Simulation summary

Compound & Space group & Case & Theory & Result \\
\hline
L10 PtV & - & in the unit cell of PtMn & GGA-PBEsol & mean nearest-neighbor separation 2.684 Å; ⟨d⟩ from the V site to its 12 NNs 2.703 Å \\
LaYRe2CSi2 & Cm & on the lattice of LaYFe2CSi2 & r²SCAN & mean nearest-neighbor separation 2.263 Å; first-shell ⟨d⟩ at the Re site 1.917 Å \\